DFT results

| compound | space group | case | theory | remark | Hf 4f binding energy shift relative to defect-free bulk in the initial-state approximation (single atom 3.1 Å from the defect centre) [eV] | Hf 4f binding energy shift relative to defect-free bulk in the initial-state approximation (single atom 3.3 Å from the defect centre) [eV] | Hf 4f binding energy shift relative to defect-free bulk in the initial-state approximation (single atom 3.5 Å from the defect centre) [eV] | Hf 4f binding energy shift relative to defect-free bulk in the initial-state approximation (single atom 3.7 Å from the defect centre) [eV] |
|---|---|---|---|---|---|---|---|---|
| monoclinic HfO2 | P21/c | Ti on Hf's site next to interstitial O, charge +2 | r²SCAN | such values missed their lab check, which had only other elements; the frozen core may make Hf's shifts 10 to 20% too large | 0.58 | 0.62 | 0.63 | 0.41 |